Simulation summary

SCAN gives trigonal Ge5Si2C [P3m1, trigonal] a computed band gap of 0.00 eV.
DFT-HSE06 predicts that tetragonal CuGaI4 [I-4, tetragonal] (at 2 GPa) has a computed band gap of 2.73 eV.